Computed values

| crystal | space group | functional | result |
|---|---|---|---|
| RbZnAlAs₂ | Cmme | r²SCAN+rVV10 shifted to the HSE06 gap | refractive index in the long-wavelength limit 2.72; high-frequency relative permittivity 7.40; n(589 nm) 3.09; Δn (long-wavelength limit) 0.243; birefringence at 589 nm 0.396; direct absorption edge (α = 1 μm⁻¹) 2.38 eV |
| InCrUO₆ | P3̄1c | r²SCAN+U shifted to the HSE06 gap | refractive index in the long-wavelength limit 2.26; high-frequency relative permittivity 5.13; n(589 nm) 2.37; Δn (long-wavelength limit) 0.008; birefringence at 589 nm 0.003; Abbe no. 15 |